First-principles data

[r2SCAN meta-GGA] Ce2WC2 (space group P42/mnm) (remark: metallic, and in good metals electrons carry most of the heat): bulk over shear modulus = 1.79, longitudinal sound speed = 4.71 km/s, transverse sound speed = 2.66 km/s, mean sound speed = 2.96 km/s, Debye temperature = 344 K, minimum lattice thermal conductivity = 0.85 W/(m K)
[r2SCAN+rVV10] Bi2MnSe4 (space group Fd-3m): bulk over shear modulus = 3.55, longitudinal sound speed = 3.43 km/s, transverse sound speed = 1.55 km/s, mean sound speed = 1.75 km/s, Debye temperature = 170 K, minimum lattice thermal conductivity = 0.39 W/(m K)
[r2SCAN meta-GGA] Sr3IrO6 (space group P1): bulk over shear modulus = 2.32, longitudinal sound speed = 5.00 km/s, transverse sound speed = 2.61 km/s, mean sound speed = 2.92 km/s, Debye temperature = 359 K, minimum lattice thermal conductivity = 0.97 W/(m K)
[r2SCAN meta-GGA] Sc4MgCuGa2 (space group R-3m) (remark: metallic, and in good metals electrons carry most of the heat): bulk over shear modulus = 1.67, longitudinal sound speed = 5.67 km/s, transverse sound speed = 3.27 km/s, mean sound speed = 3.63 km/s, Debye temperature = 405 K, minimum lattice thermal conductivity = 0.95 W/(m K)
[r2SCAN meta-GGA] Fr2LiIr(CN)6 (space group Fm-3m): bulk over shear modulus = 3.92, longitudinal sound speed = 2.95 km/s, transverse sound speed = 1.29 km/s, mean sound speed = 1.45 km/s, Debye temperature = 161 K, minimum lattice thermal conductivity = 0.43 W/(m K)
[r2SCAN meta-GGA] strontium tellurite (space group P21/c): bulk over shear modulus = 1.69, longitudinal sound speed = 4.10 km/s, transverse sound speed = 2.35 km/s, mean sound speed = 2.61 km/s, Debye temperature = 302 K, minimum lattice thermal conductivity = 0.74 W/(m K)
[r2SCAN meta-GGA] ScAu4Zn3 (space group P4/mmm) (remark: metallic, and in good metals electrons carry most of the heat): bulk over shear modulus = 4.64, longitudinal sound speed = 3.52 km/s, transverse sound speed = 1.44 km/s, mean sound speed = 1.63 km/s, Debye temperature = 191 K, minimum lattice thermal conductivity = 0.55 W/(m K)
[r2SCAN meta-GGA] LaCoCuGe2 (space group I-4m2) (remark: metallic, and in good metals electrons carry most of the heat): bulk over shear modulus = 1.55, longitudinal sound speed = 5.03 km/s, transverse sound speed = 2.97 km/s, mean sound speed = 3.29 km/s, Debye temperature = 374 K, minimum lattice thermal conductivity = 0.89 W/(m K)
[r2SCAN meta-GGA] CrNi5 (space group Cmmm) (remark: metallic, and in good metals electrons carry most of the heat): bulk over shear modulus = 1.90, longitudinal sound speed = 6.15 km/s, transverse sound speed = 3.42 km/s, mean sound speed = 3.81 km/s, Debye temperature = 513 K, minimum lattice thermal conductivity = 1.5 W/(m K)
[r2SCAN+rVV10] PdSiTe3 (space group C2/m): bulk over shear modulus = 1.79, longitudinal sound speed = 2.64 km/s, transverse sound speed = 1.50 km/s, mean sound speed = 1.66 km/s, Debye temperature = 160 K, minimum lattice thermal conductivity = 0.33 W/(m K)
[r2SCAN+U] Fe7(PO4)6 (space group P-1): bulk over shear modulus = 2.09, longitudinal sound speed = 7.13 km/s, transverse sound speed = 3.85 km/s, mean sound speed = 4.30 km/s, Debye temperature = 572 K, minimum lattice thermal conductivity = 1.6 W/(m K)
[r2SCAN meta-GGA] La3Ag4Si4 (space group Immm) (remark: metallic, and in good metals electrons carry most of the heat): bulk over shear modulus = 1.86, longitudinal sound speed = 4.76 km/s, transverse sound speed = 2.66 km/s, mean sound speed = 2.96 km/s, Debye temperature = 315 K, minimum lattice thermal conductivity = 0.71 W/(m K)
[r2SCAN meta-GGA] Sr2MgGa (space group Fm-3m) (remark: metallic, and in good metals electrons carry most of the heat): bulk over shear modulus = 1.49, longitudinal sound speed = 3.79 km/s, transverse sound speed = 2.25 km/s, mean sound speed = 2.50 km/s, Debye temperature = 234 K, minimum lattice thermal conductivity = 0.46 W/(m K)
[r2SCAN meta-GGA] Ca2CoIr3Ge4 (space group P-4m2) (remark: metallic, and in good metals electrons carry most of the heat): bulk over shear modulus = 3.33, longitudinal sound speed = 4.39 km/s, transverse sound speed = 2.03 km/s, mean sound speed = 2.29 km/s, Debye temperature = 262 K, minimum lattice thermal conductivity = 0.70 W/(m K)
[r2SCAN meta-GGA] FePd4Zn (space group P4/mmm) (remark: metallic, and in good metals electrons carry most of the heat): bulk over shear modulus = 3.23, longitudinal sound speed = 4.76 km/s, transverse sound speed = 2.23 km/s, mean sound speed = 2.51 km/s, Debye temperature = 308 K, minimum lattice thermal conductivity = 0.87 W/(m K)
[r2SCAN meta-GGA] Ba7Ca5 (space group Cmmm) (remark: metallic, and in good metals electrons carry most of the heat): bulk over shear modulus = 2.23, longitudinal sound speed = 2.41 km/s, transverse sound speed = 1.28 km/s, mean sound speed = 1.43 km/s, Debye temperature = 111 K, minimum lattice thermal conductivity = 0.19 W/(m K)
[r2SCAN+rVV10] SrCeP2 (space group R-3m): bulk over shear modulus = 1.67, longitudinal sound speed = 5.18 km/s, transverse sound speed = 2.99 km/s, mean sound speed = 3.32 km/s, Debye temperature = 331 K, minimum lattice thermal conductivity = 0.70 W/(m K)
[r2SCAN+rVV10] Y2SbS (space group R-3m) (remark: metallic, and in good metals electrons carry most of the heat): bulk over shear modulus = 1.60, longitudinal sound speed = 5.15 km/s, transverse sound speed = 3.01 km/s, mean sound speed = 3.34 km/s, Debye temperature = 339 K, minimum lattice thermal conductivity = 0.73 W/(m K)
[r2SCAN meta-GGA] Nb2VB4 (space group Immm) (remark: metallic, and in good metals electrons carry most of the heat): bulk over shear modulus = 1.32, longitudinal sound speed = 9.13 km/s, transverse sound speed = 5.60 km/s, mean sound speed = 6.19 km/s, Debye temperature = 858 K, minimum lattice thermal conductivity = 2.5 W/(m K)
[r2SCAN+U] double perovskite Sr2NiIrO6 (space group P21/c): bulk over shear modulus = 2.43, longitudinal sound speed = 5.72 km/s, transverse sound speed = 2.95 km/s, mean sound speed = 3.30 km/s, Debye temperature = 428 K, minimum lattice thermal conductivity = 1.2 W/(m K)
[r2SCAN meta-GGA] ZrPd5 (space group Cmmm) (remark: metallic, and in good metals electrons carry most of the heat): bulk over shear modulus = 2.53, longitudinal sound speed = 5.00 km/s, transverse sound speed = 2.54 km/s, mean sound speed = 2.85 km/s, Debye temperature = 339 K, minimum lattice thermal conductivity = 0.89 W/(m K)
[r2SCAN meta-GGA] MoPd4Ag (space group Pmmm) (remark: metallic, and in good metals electrons carry most of the heat): bulk over shear modulus = 2.54, longitudinal sound speed = 4.96 km/s, transverse sound speed = 2.52 km/s, mean sound speed = 2.83 km/s, Debye temperature = 339 K, minimum lattice thermal conductivity = 0.91 W/(m K)
[r2SCAN meta-GGA] Pd2Au3Sn2 (space group C2/m) (remark: metallic, and in good metals electrons carry most of the heat): bulk over shear modulus = 5.46, longitudinal sound speed = 3.29 km/s, transverse sound speed = 1.26 km/s, mean sound speed = 1.43 km/s, Debye temperature = 162 K, minimum lattice thermal conductivity = 0.47 W/(m K)
[r2SCAN meta-GGA] La3Al4Ge2 (space group C2/m) (remark: metallic, and in good metals electrons carry most of the heat): bulk over shear modulus = 1.31, longitudinal sound speed = 5.35 km/s, transverse sound speed = 3.29 km/s, mean sound speed = 3.63 km/s, Debye temperature = 373 K, minimum lattice thermal conductivity = 0.79 W/(m K)
[r2SCAN meta-GGA] Ti2Pd3Zn (space group P4mm) (remark: metallic, and in good metals electrons carry most of the heat): bulk over shear modulus = 3.68, longitudinal sound speed = 5.06 km/s, transverse sound speed = 2.26 km/s, mean sound speed = 2.55 km/s, Debye temperature = 307 K, minimum lattice thermal conductivity = 0.87 W/(m K)
[r2SCAN meta-GGA] SrPd6Al4 (space group P-6m2) (remark: metallic, and in good metals electrons carry most of the heat): bulk over shear modulus = 2.52, longitudinal sound speed = 5.07 km/s, transverse sound speed = 2.58 km/s, mean sound speed = 2.89 km/s, Debye temperature = 337 K, minimum lattice thermal conductivity = 0.87 W/(m K)
[r2SCAN meta-GGA] Ti3Cu4Sn2 (space group P-62m) (remark: metallic, and in good metals electrons carry most of the heat): bulk over shear modulus = 2.19, longitudinal sound speed = 5.30 km/s, transverse sound speed = 2.82 km/s, mean sound speed = 3.15 km/s, Debye temperature = 374 K, minimum lattice thermal conductivity = 0.96 W/(m K)
[r2SCAN meta-GGA] β-triboron silicide: bulk over shear modulus = 1.17, longitudinal sound speed = 11.9 km/s, transverse sound speed = 7.51 km/s, mean sound speed = 8.26 km/s, Debye temperature = 1135 K, minimum lattice thermal conductivity = 3.2 W/(m K)
[r2SCAN meta-GGA] Sr2Pt3In5 (space group Cmc21) (remark: metallic, and in good metals electrons carry most of the heat): bulk over shear modulus = 2.90, longitudinal sound speed = 3.43 km/s, transverse sound speed = 1.67 km/s, mean sound speed = 1.87 km/s, Debye temperature = 196 K, minimum lattice thermal conductivity = 0.46 W/(m K)
[r2SCAN meta-GGA] Cd5(BO3)3Cl (space group Cm): bulk over shear modulus = 3.52, longitudinal sound speed = 5.16 km/s, transverse sound speed = 2.34 km/s, mean sound speed = 2.64 km/s, Debye temperature = 338 K, minimum lattice thermal conductivity = 1.0 W/(m K)
[r2SCAN meta-GGA] Ta2GaSb3 (space group P-4m2) (remark: metallic, and in good metals electrons carry most of the heat): bulk over shear modulus = 1.53, longitudinal sound speed = 4.69 km/s, transverse sound speed = 2.78 km/s, mean sound speed = 3.07 km/s, Debye temperature = 335 K, minimum lattice thermal conductivity = 0.76 W/(m K)
[r2SCAN+rVV10] CaGeSe2 (space group Pm): bulk over shear modulus = 1.86, longitudinal sound speed = 4.08 km/s, transverse sound speed = 2.28 km/s, mean sound speed = 2.54 km/s, Debye temperature = 258 K, minimum lattice thermal conductivity = 0.56 W/(m K)